La2SrO4 (Fd-3m, cubic), La(Sr) center | r2SCAN with HSE06 band edges (remark: further charges may be stable) | number of unpaired electrons in the +1 charge state: 0.00 | number of unpaired electrons in the 0 charge state: 1
Ag2VO6As (P-1, triclinic), As(V) center | r2SCAN with HSE06 band edges (remark: further charges may be stable) | number of unpaired electrons in the +1 charge state: 1 | number of unpaired electrons in the 0 charge state: 0.00
C10Cl8 (P21/c), Se on Cl's site, site 4e at 0.47 0.5 0.16 | r2SCAN+rVV10 with HSE06 band edges | number of unpaired electrons in the 0 charge state: 1 | number of unpaired electrons in the -1 charge state: 0.00
MgK2H4 (I4/mmm, tetragonal), Mg(K) center | r2SCAN with HSE06 band edges | number of unpaired electrons in the +1 charge state: 0.00 | number of unpaired electrons in the 0 charge state: 1 | number of unpaired electrons in the -1 charge state: 0.00
HgBaSe2 (Pmc21, orthorhombic), N(Se) center, 2b site (0.5, 0.02, 0.28) | r2SCAN+rVV10 with HSE06 band edges | number of unpaired electrons in the +2 charge state: 1 | number of unpaired electrons in the +1 charge state: 0.00 | number of unpaired electrons in the 0 charge state: 1 | number of unpaired electrons in the -1 charge state: 0.00
hexagonal antiperovskite Ba3SbN (P63/mmc, hexagonal), K(Ba) center | r2SCAN+rVV10 with HSE06 band edges | number of unpaired electrons in the +2 charge state: 1 | number of unpaired electrons in the +1 charge state: 0.00 | number of unpaired electrons in the -1 charge state: 0.00
AlGaO3 (Pna21, orthorhombic), N(O) center, site at 0.02 0.68 0.06, multiplicity 4, Wyckoff letter a | r2SCAN with HSE06 band edges | number of unpaired electrons in the +1 charge state: 2 | number of unpaired electrons in the 0 charge state: 1 | number of unpaired electrons in the -1 charge state: 0.00
Be2CdSe3 (Fdd2, orthorhombic), Br(Se) center, 16b site (0.03, 0.42, 0.62) | r2SCAN with HSE06 band edges | number of unpaired electrons in the +1 charge state: 0.00 | number of unpaired electrons in the 0 charge state: 1 | number of unpaired electrons in the -1 charge state: 0.00